Computed values

crystal; space group; theory; V/N [Å^3/atom]
AgAu2TeSe3Cl; Cm; HSE06; 29
ScIr2Ga; Fm-3m; HSE12; 15
Sc2O2BrI; P4mm; LDA; 18
CaPt3Al2; P6/mmm; optB88-vdW; 18